Calculated properties

CuIn3 [P21/m] was studied in r2SCAN meta-GGA, where its ΔHf equals 0.0 eV per atom.

PbBi2Te2S2 [R-3m] was studied in r2SCAN+rVV10, where its ΔHf equals -0.4 eV per atom.

Within r2SCAN meta-GGA, CrRh3Zn2 [P4/mmm] is found to have a ΔHf of -0.4 eV per atom.

Within r2SCAN+rVV10, K4Au2BiAs [Amm2] is found to have a ΔHf of -0.5 eV per atom.

AlLaMg2Pt4 [R-3m] was studied in r2SCAN meta-GGA, where its ΔHf equals -1.0 eV per atom.

Within r2SCAN meta-GGA, GaZnZr2 [P4/mmm] is found to have a ΔHf of -0.5 eV per atom.

Within r2SCAN meta-GGA, CsRh5S8 [C2/m] is found to have a ΔHf of -0.7 eV per atom.

SrIr2In9 [P6/mmm] was studied in r2SCAN meta-GGA, where its ΔHf equals -0.3 eV per atom.

Ba3Cl8Pb [I4/mmm] was studied in r2SCAN+rVV10, where its ΔHf equals -2.6 eV per atom.

Within r2SCAN meta-GGA, Ga2LaNi2Sc [P-3m1] is found to have a ΔHf of -0.6 eV per atom.

Ac2FNO [P3m1] was studied in r2SCAN meta-GGA, where its ΔHf equals -3.0 eV per atom.

Within r2SCAN meta-GGA, CdO3Se [P21/c] is found to have a ΔHf of -1.1 eV per atom. In the lab, CdO3Se (phase not stated) shows a formation enthalpy of -137.5 kcal/mol, or -1.193 eV/atom (298 K).

MoRh3V2 [P4/mmm] was studied in r2SCAN meta-GGA, where its ΔHf equals -0.3 eV per atom.

Co2FeTa2Ti5 [P4/mbm] was studied in r2SCAN meta-GGA, where its ΔHf equals -0.1 eV per atom.

Within r2SCAN+rVV10, Br6Cs2MgPu [Fm-3m] is found to have a ΔHf of -1.9 eV per atom.

CrInMgO4 [P4122] was studied in r2SCAN+U, where its ΔHf equals -2.4 eV per atom.

Within r2SCAN+U, Cu3F10Fr2Ni [P-1] is found to have a ΔHf of -2.2 eV per atom.

Within r2SCAN meta-GGA, MnNaS3V [P-1] is found to have a ΔHf of -1.2 eV per atom.

TiW4 [C2/m] was studied in r2SCAN meta-GGA, where its ΔHf equals -0.1 eV per atom.

Within r2SCAN meta-GGA, DyPt2Ge2 [P4/nmm] is found to have a ΔHf of -0.9 eV per atom.

Within r2SCAN meta-GGA, Cu4MnSe4 [I-42m] is found to have a ΔHf of -0.3 eV per atom.

Nb2FeRh5 [Pbam] was studied in r2SCAN meta-GGA, where its ΔHf equals -0.5 eV per atom.

ZnNpF6·3H2O [C2/c] was studied in r2SCAN meta-GGA, where its ΔHf equals -2.2 eV per atom.

Within r2SCAN+U, CoCrCsF6 [C2/m] is found to have a ΔHf of -2.9 eV per atom.